First-principles data

hydroxylated monoclinic ZrO2(001), with 7.5 bridging OH per nm², reaction O-H* + AlEt3 → O-AlEt2* + C2H6 (first ligand exchange), 1.07 nm² cell | ωB97M-V//r2SCAN+rVV10 (remark: r2SCAN+rVV10 missed its lab check on barriers; the path ends above the lowest product, and the step's own rise may be far lower) | E<sub>a</sub>,overall incl. desorption (largest energy increase from any state to a later one): 0.48 eV
hafnium oxide HfO<sub>2</sub> (No. 29), Ti<sub>Hf</sub>-H<sub>i</sub>, charge +2, spin 1/2, about C1 symmetry, nucleus: H with 1 O at 0.97 Å, 1 Ti at 2.33 Å and 1 Hf at 2.48 Å, part of the defect, 3.38 Å from the atom with the most spin | HSE06 (remark: the electron may be partly the host's own) | ¹H principal hyperfine coupling constant (smallest in magnitude): -1.25 MHz | intermediate-magnitude principal value of the ¹H hyperfine tensor: -2.39 MHz | ¹H principal hyperfine coupling constant (largest in magnitude): 3.25 MHz